Computed values

TaN (P-6m2), I interstitial (I_i), I kicks out one N and occupies its site, I2 partial pressure of 1 bar, neglecting compound formation / r2SCAN meta-GGA (remark: not checked against measurements; the small cell strains the interstitial, raising its energy) / log10 of the solubility in I atoms per host atom (100 °C): -222.9 / log10 of the solubility in I atoms per host atom (400 °C): -125.9 / log10 of the solubility in I atoms per host atom (800 °C): -80.9